{"formula": "Fr6I5Br", "sg": "C2/m, #12", "xc": "r2SCAN+rVV10", "computed energy gap [eV]": 4.0}